Crystal	Space group	System	Method	Remark	Result
Fe₅PtPd₂Ni₂	P4mm	-	v2-sregTM	-	DOS within ~0.4 eV of EF 0.752 states/eV per atom; spin polarization near the Fermi level -58.16 %; largest single-site spin moment (m_max) 2.976 μ_B
Sc2NS	P63/mmc	(11-20) surface, 8.3 Å film	DFT-HSE06	-	calculated band gap 0.00 eV
TiTe	P4/nmm	neutral Nᵢ, 32-atom simulation cell	DFT (LDA)	-	DOS within ~0.4 eV of EF 0.760 states/eV per atom
ordered CsK₀.₂₅Rb₀.₇₅HgTe	P222	-	DFT-PBEsol	-	direction-averaged hole mass mh (harmonic mean) 0.689 mₑ; excess enthalpy over a mechanical mixture of P4222 CsRbHgTe and P4222 CsKHgTe 2.268 meV atom⁻¹
Cr₄AgZnTe₂Se₆	R3m	-	DFT-HSE06	-	calculated band gap 0.00 eV
(100) Ni₂GaGe₂ surface	Pmmn	film thickness 8.0 Å	r2SCAN+rVV10	-	DOS within ~0.2 eV of EF 0.375 states/eV per atom
TaPd₁₄Cu	P4/mmm	neutral V_Pd (site 3 of 5), 32-atom simulation cell	DFT-PBEsol	-	DOS within ~0.4 eV of EF 1.062 states/eV per atom
ordered Ga₀.₆₂₅Al₀.₃₇₅Se₀.₅S₀.₅	P3m1	-	r2SCAN+D3(BJ)	-	cell parameter a 3.661 Å; unit-cell edge length c 31.84 Å
(010) La₃Al₂Sn₂ surface	Immm	film thickness 4.6 Å	DFT-r2SCAN	-	average nearest-neighbour interatomic distance 2.894 Å; film thickness measured between the outermost atomic centers 2.705 Å; minimum distance between any two atoms 2.669 Å
(001) NiCuAl surface	Cmcm	film thickness 5.7 Å	DFT (LDA)	doubtful: it includes the strain energy of another functional's geometry	surface energy γ 2.23 J m⁻²
(100) Rb₂CuTaS₄ surface	Fddd	film thickness 6.9 Å	DFT-PBEsol	-	surface energy γ 1.06 J m⁻²
(100) AgInBi surface	Immm	film thickness 8.3 Å	HISS	doubtful: it includes the strain energy of another functional's geometry	surface energy γ 0.56 J m⁻²
SrSbAsO₆	P312	neutral Hᵢ, 27-atom cell, chemical potentials of the pure elements	SevenNet-0 (machine-learned potential)	-	E_form 0.29 eV
GdCuO₂	P6₃/mmc	In_Gd, sublattice concentration 1/8	DFT-HSE06	-	calculated widest band gap in the vicinity of the Fermi level 3.131 eV; calculated highest occupied to lowest unoccupied eigenvalue gap 3.131 eV; net spin magnetisation per cell 49 μ_B; largest single-site spin moment (m_max) 6.928 μ_B
CuHg₂GaTe₂S₂	C2	-	DFT-PBEsol	-	E_form -0.26 eV atom⁻¹
NpAl3	Pm-3m	La substituting for Np, 1 in 8	optPBE-vdW	doubtful: the moment doesn't fit the electron count, so bands are partly filled on this k-mesh	net spin magnetisation per cell 4.3 μ_B; largest single-site spin moment (m_max) 3.828 μ_B